Simulation summary

## hexagonal CaPt₂Al₉ (space group P6/mmm, #191)
PBEsol results
DOS within ~0.4 eV of EF: 0.324 states/eV per atom

## orthorhombic La₄Mn₃FeSi₄ (space group Pmm2, #25), biaxially strained by +3% in the (001) plane
PBEsol results
DOS within ~0.4 eV of EF: 0.994 states/eV per atom
spin polarisation of the electronic states near the Fermi level: -35.94 %
maximum local spin moment: 1.673 μ_B
strain energy per atom: 9.494 meV atom⁻¹
average in-plane stress (tensile positive): 2.721 GPa

## monoclinic CoPtNi₆Si₈ (space group Pm, #6)
PBEsol results
DOS within ~0.4 eV of EF: 0.279 states/eV per atom

## rhombohedral AuInI₄ (space group R-3m, #166)
r²SCAN results
DOS within ~0.4 eV of EF: 0.780 states/eV per atom

## trigonal Mo₃ReS₄Se₄ (space group P3m1, #156), biaxially strained by +2% in the (0001) plane
r²SCAN+rVV10 results
remark: doubtful
DOS within ~0.4 eV of EF: 0.290 states/eV per atom

## hexagonal HfAl (space group P-6m2, #187)
r²SCAN results
DOS within ~0.4 eV of EF: 0.896 states/eV per atom

## orthorhombic MoAsI (space group Pnma, #62), external pressure of 6 GPa
r²SCAN+rVV10 results
DOS within ~0.4 eV of EF: 0.471 states/eV per atom

## TaNb5As3P3 (space group Cm), +2.4% shear strain between [010] and [001]
PBEsol results
DOS within ~0.4 eV of EF: 0.267 states/eV per atom
strain energy per atom: 5.647 meV atom⁻¹
shearing stress (τ): 4.621 GPa

## trigonal Ti₂Pt₃Se₁₀ (space group P-3m1, #164), -1.5% (11-20) biaxial strain, out-of-plane dimension fixed
PBE+D3(BJ) results
remark: doubtful
DOS within ~0.4 eV of EF: 0.307 states/eV per atom

## CaMgCuS3 (space group P-6)
r²SCAN results
remark: doubtful
DOS within ~0.4 eV of EF: 0.500 states/eV per atom

## Mo2C (space group Pbcn)
WC results
DOS within ~0.4 eV of EF: 0.559 states/eV per atom

## orthorhombic Ti₃VSi₈ (space group Amm2, #38)
SCAN results
DOS within ~0.4 eV of EF: 0.336 states/eV per atom

## monoclinic TaWN₂ (space group Cm, #8), biaxially strained by +1.6% in the (001) plane
BLYP results
DOS within ~0.4 eV of EF: 0.451 states/eV per atom

## cubic spinel CuCr₂O₄
WC results
remark: doubtful
DOS within ~0.4 eV of EF: 0.500 states/eV per atom
spin polarisation of the electronic states near the Fermi level: 98.92 %

## monoclinic Ti₅SnC₆ (space group C2/m, #12), same cell size and shape as Ti₅SnN₆
PBE results
DOS within ~0.4 eV of EF: 0.203 states/eV per atom

## orthorhombic Hf₂ZrNbO₈ (space group Pmm2, #25), biaxially strained by +1.6% in the (001) plane
PBE results
remark: doubtful
DOS within ~0.4 eV of EF: 0.302 states/eV per atom